Ti4CN2 (space group I4/mmm) | r²SCAN | V/N: 11.0 Å3/atom
B32 InLi | SevenNet-l3i5 (machine-learned potential) | lowest Γ-point phonon frequency excluding acoustic modes (imaginary reported as negative): 101.4 cm⁻¹